Computed values

Within r2SCAN, Mn3FeB4 in Pm is found to have an E_f of -0.44 eV per atom. RuPdAlGa in Pmmm was studied in LDA (remark: doubtful: it includes the strain energy of another functional's geometry), where its E_f equals -0.68 eV per atom. Zr3MnO in Pm-3m was studied in BLYP (remark: doubtful: it includes the strain energy of another functional's geometry), where its E_f equals -1.03 eV per atom. Within optPBE-vdW, VRh in Pm-3m is found to have an E_f of -0.19 eV per atom. SrCu2 in Fd-3m was studied in HSE06 (remark: doubtful: it includes the strain energy of another functional's geometry), where its E_f equals 0.11 eV per atom. Within r2SCAN, InGa3AsP3 in R3m is found to have an E_f of -0.44 eV per atom. RbLi2SeCl in I4mm was studied in HSE06, where its E_f equals -1.59 eV per atom. Within r2SCAN, MnCoNiMg in F-43m is found to have an E_f of -0.05 eV per atom. Within HSE06, In8P4As3Sb in P3m1 is found to have an E_f of -0.30 eV per atom. ZnPbBi2 in I-42d was studied in r2SCAN+SOC, where its E_f equals 0.07 eV per atom. ScPdGa in P-6m2 was studied in WC, where its E_f equals -0.85 eV per atom. Within PBEsol+D3, InAlBP3 in Cm is found to have an E_f of -0.25 eV per atom. Within TM, Nb2S3O in Pm (remark: doubtful: it includes the strain energy of another functional's geometry) is found to have an E_f of -1.45 eV per atom. LuCuGe in P6_3mc was studied in PET-MAD-S 1.6 (machine-learned potential), where its E_f equals -0.70 eV per atom. Within PBEsol, Al5PAs3Sb in Imm2 is found to have an E_f of -0.37 eV per atom. Y4Sn3Ge in Cm was studied in r2SCAN, where its E_f equals -0.88 eV per atom. CuAlSn2O6 in R3 was studied in BEEF-vdW, where its E_f equals -1.68 eV per atom. Within GAM, Cd2HgZn2S5 in R3m is found to have an E_f of -0.45 eV per atom. Within RPA@r2SCAN, AlNbO4 in Cmmm is found to have an E_f of -2.98 eV per atom. Within LDA, YTiS in P4/nmm (remark: doubtful: it includes the strain energy of another functional's geometry) is found to have an E_f of -1.33 eV per atom. TaTiSi in Fmmm was studied in r2SCAN, where its E_f equals -0.69 eV per atom. Y2OSeF2 in R-3m was studied in MS1 (remark: doubtful: it includes the strain energy of another functional's geometry), where its E_f equals -3.49 eV per atom. Zr3TeSe2 in R32 was studied in RPA@r2SCAN, where its E_f equals -1.34 eV per atom. NbNiAs in P-62m was studied in MACE-MPA-0 (machine-learned potential), where its E_f equals -0.48 eV per atom.